Q: What does PBE give for HfZrGeSiO₈ (space group I4̄, tetragonal)?
A: The ρ_calc is 6.654 g/cm³, the mean NN distance is 1.800 angstrom, the cell parameter a is 4.837 angstrom, the c-axis lattice parameter is 10.63 angstrom, the mean separation ⟨d⟩ between hafnium and its 8 closest neighbors is 2.221 angstrom and the mean separation ⟨d⟩ between zirconium and its 8 closest neighbors is 2.219 angstrom.

Task: estimate the r2SCAN result for Co₆NiPdSi₈ (space group R3, rhombohedral).
Answer: ρ_calc 7.009 g/cm³, mean NN distance 2.309 angstrom, cell parameter a 6.270 angstrom, c-axis lattice parameter 15.52 angstrom, mean separation ⟨d⟩ between nickel and its 13 closest neighbors 2.526 angstrom and mean separation ⟨d⟩ between palladium and its 13 closest neighbors 2.588 angstrom